Crystal & Symmetry & Method & ⟨d$_{NN}$⟩ (Ir site, 14-fold coordination) [Å] \\
\hline
Ga$_{3}$Ir$_{7}$ & C2/m, monoclinic & DFT (PBEsol) & 2.830 \\